NbTa$_{4}$N$_{5}$ (Amm2, #38), O-for-N substitution (ON) (site 4 of 5), 20% O substitution by r²SCAN -> D(E) averaged from about 0.4 eV below to about 0.4 eV above E$_{F}$ 0.243 states/eV per atom